Computed values

Task: estimate the PBEsol (partly with r2SCAN force constants) + T-matrix and Boltzmann transport result for the N$_{Se}$ defect in sphalerite ZnSe (q = -1, n$_{def}$ = 1 × 10²⁰ cm⁻³, no scattering by free carriers) (remark: the same calculation in r2SCAN missed its lab check on dopants that give free carriers; the defect's scattering is probably a little low).
Answer: phonon heat conductivity at a temperature of 200 K 22.3 W/m·K, phonon heat conductivity at a temperature of 400 K 11.0 W/m·K and phonon heat conductivity at a temperature of 600 K 7.02 W/m·K

Task: estimate the HISS result for Ti on Ga's site in zinc-blende GaP in F-43m (net spin 1 μB at charge 0 and 2 μB at charge -1) (remark: such values missed their lab check).
Answer: E$_{rel}$ (q = 0, from the q = -1 geometry) 0.12 eV, Huang–Rhys factor for lattice relaxation after the charge-state change -1 → 0, evaluated in charge state 0 4.2, accepting-mode phonon energy ħΩ for charge state 0, along the 0/-1 configuration coordinate 27 meV, E$_{rel}$ (q = -1, from the q = 0 geometry) 0.12 eV, Huang–Rhys factor for lattice relaxation after the charge-state change 0 → -1, evaluated in charge state -1 4.1 and accepting-mode phonon energy ħΩ for charge state -1, along the 0/-1 configuration coordinate 27 meV

Q: What does ωB97M-V//ωB97X-D3(BJ) give for the gas-phase dissociative electron attachment e⁻ + ZrH(iPr)3 → Zr(iPr)3⁻ (rearranged) + H (remark: not checked against measurements)?
A: The thermochemical threshold at 0 K is 2.95 eV.

Task: estimate the rev-vdW-DF2//r2SCAN+rVV10 result for the reaction SnH3* → SnH2* + H* (decomposition of an adsorbed fragment; the group's H moves to a surface Si atom that is three or more bonds from its site, and its Sn atom bonds to a surface Si atom that is two bonds from its site) at the two atoms of one dimer (Si-SnH3 and Si-H) on otherwise unpassivated Si(001)-(2×1) (surface supercell of 2.36 nm²) (remark: r2SCAN+rVV10 missed its lab check on barriers; a state with two lone dangling bonds may have a lower, spin-polarized form).
Answer: activation energy 0.13 eV and barrier for the reverse reaction 0.98 eV

Q: What does DD-PBE0 on HSE06 geometries give for Hf on Al's site in wurtzite AlN in P63mc (charge -1, spin 1, about Cs symmetry, nucleus: Al with 4 N at 1.81 to 1.90 Å, 3.24 Å from the atom with the most spin, mean of 2 alike) (remark: the ground state is unsure)?
A: The integrated spin magnetization in the atom's Voronoi volume is 0.020 electrons.

Q: What does PBEsol on rescaled r2SCAN geometries give for N trapped at a vacancy of Si in TaSi2 in P6222 (remark: not checked against measurements)?
A: The log10 of the vacancy concentration per host atom required to trap 50% of the N at 100 °C is -18.8, the log10 of the vacancy concentration per host atom required to trap 50% of the N at 400 °C is -10.7 and the log10 of the vacancy concentration per host atom required to trap 50% of the N at 800 °C is -7.0.

Task: estimate the HSE06 hybrid DFT result for the S$_{O}$ defect in monoclinic Ga$_2$O$_3$ (on O bonded to 3 Ga at 1.91 Å on average, magnetization 0 μB per cell at charge +4 and 1 μB per cell at charge +3, not the lowest-energy form at charge +4) (remark: it has rearranged away from the named sites; the same atoms are lower as another defect; a lower electronic state was found; one charge is never the lowest (negative U); one vibration describes it poorly; from an extrapolated curve; such values missed their lab check).
Answer: Huang–Rhys factor for lattice relaxation after the charge-state change +4 → +3, evaluated in charge state +3 81

Q: What does RPBE//r2SCAN+rVV10 give for the reaction Zr(CH3COO)2* + 2 F* → Zr vacancy + ZrF2(CH3COO)2(g) at a top Zr atom (originally bonded to 6 F) on beta-ZrF$_4$ (100) (cell area 1.54 nm²) (remark: not checked against measurements)?
A: The E$_{des}$ of the etch product is 0.61 eV.

Q: What does r2SCAN meta-GGA give for the V$_{As}$–N$_{As}$ pair in zinc-blende GaAs in F$\bar{4}$3m (total magnetic moment 1 μB for q = 0 and 0 μB for q = -1, metastable configuration at q = 0) (remark: one charge is never the lowest (negative U))?
A: The generalised configuration coordinate offset ΔQ between the 0 and -1 charge states is 10.26 amu^½ Å and the ΔR$_{max}$ between charge states 0 and -1 is 0.93 Å.

Q: What does HSE06 on r2SCAN geometries give for an Rh atom inserted into amorphous Al$_2$SiO$_5$ (q = +1, midgap Fermi level, mean over the most stable site in each supercell) (remark: not checked against measurements; a learned potential made the glass)?
A: The E$_{sol}$ (ref. free Rh atom) is -2.38 eV.

Task: estimate the HSE06-D3(BJ)//r2SCAN+rVV10 result for the reaction SiH3* → SiH2* + H* (further dissociation; following SiH3(NiPr2) → SiH3* + NiPr2*; the grafted Si is bonded to one N of the surface) on bare β-Si3N4(0001) (simulation cell of area 1.50 nm²).
Answer: calculated thin-slab E$_g$ including surface states prior to reaction 3.58 eV, pre-reaction HOMO level of the slab relative to E$_{vac}$ -5.97 eV, E$_{LUMO}$ of the slab vs. vacuum (before the step) -2.39 eV, calculated thin-slab E$_g$ at the TS including surface states 3.24 eV and calculated E$_{gap}$ (thin slab, incl. surface states, products adsorbed) 3.01 eV

Task: estimate the rev-vdW-DF2 result for the elementary step HI_ad → H_ad + I_ad on the Mo(110) surface in the presence of 12.5 coadsorbed CO per nm² (A = 1.12 nm²) (remark: the saddle is mainly another motion than the bond's breaking).
Answer: iodine-hydrogen distance in the activated complex (bond being broken) 1.66 Å, modulus of the imaginary harmonic frequency of the transition structure on a rigid slab 501 cm-1, net charge on the adsorbate at the saddle point (Bader partitioning) 0.21 e and change in forward activation energy on including zero-point energy 0.00 eV